PdSiAs in F-43m; WC; electronic DOS in a window of about ±0.2 eV centered on the Fermi energy: 0.532 states/eV per atom; ⟨vF⟩: 6.856 10⁵ m/s